Computed values

film of MgTe(10-10) on SnO2(100) / r²SCAN+rVV10 with HSE06 band edges / band offset VBM(MgTe) − VBM(SnO2): 2.83 eV / band offset CBM(MgTe) − CBM(SnO2): 3.09 eV
Re(0001) on MgCO3(10−14) (calcite structure) / r²SCAN+rVV10 (remark: this method failed a lab check: a work of adhesion's change between two substrates) / interfacial work of separation: 0.670 J/m^2 / adhesion work (no more than twice the surface energy of the metal): 0.675 J/m^2 / θc: 142 deg
titanium chromium germanide (Ti2Cr3Ge) (P63/mmc, no. 194) / r2SCAN meta-GGA / maximum on-site magnetic moment: 1.56 Bohr magnetons / net magnetization: 0.00 T / absolute DOS spin polarization at EF: 0.00 % / lowest energy among non-FM spin configurations, referenced to FM: -10 meV per magnetic atom
NaMgZnAlS4 (I-4, no. 82) / r2SCAN meta-GGA / theoretical direct band gap: 3.57 eV